| compound | space group | case | functional | remark | photon energy of vertical emission on electron capture at charge +4, if radiative [eV] | E_abs for electron photoemission to the conduction band from q = +3 (vertical) [eV] |
|---|---|---|---|---|---|---|
| monoclinic HfO₂ | P2₁/c | interstitial tantalum, net spin 1 μB at charge +4 and 0 μB at charge +3 | r2SCAN meta-GGA | the spin is unsure; such energies were too low in their lab check | 1.51 | 2.98 |